DFT results

K4AgAuBr10 (No. 99) | LAK (remark: doubtful: it includes the strain energy of another functional's geometry) | E_mix (ref. K2AgBr5 and K2AuBr5, both I4mm): -1.021 meV per atom